DFT results

r2SCAN meta-GGA run on rhombohedral Cs3I4Tl in R-3m, no. 166, (01-15) slab finished: E_surf = 0.10 J/m²
r2SCAN meta-GGA run on tetragonal ordered Mn4In0.5Ga0.5 in I4/mmm, no. 139, (001) slab finished: E_surf = 1.38 J/m²